Calculated properties

F6MgSi in #225; r²SCAN; net magnetization 0.00 μB per atom